Within HSE, Sb4TeSe5 in P21/c is found to have a computed direct gap E<sub>g</sub>^dir of 1.20 eV.

Within HSE, orthorhombic CuNa<sub>2</sub>Sb in Cmcm is found to have a computed direct gap E<sub>g</sub>^dir of 1.26 eV and a computed band gap with SOC of 0.96 eV.

Within r²SCAN, monoclinic hafnium carbodiimide in P2<sub>1</sub>/c is found to have a net spin moment of 0.0 μB/atom.

rhombohedral Cu<sub>6</sub>Ge in R-3 was studied in r²SCAN, where its mass density equals 9.03 g cm⁻³, its energy above the lowest-energy combination of other phases equals 5 meV/atom, its cohesive energy per atom equals 3.88 eV atom⁻¹ and its Fermi-level density of states equals 0.23 per eV per atom.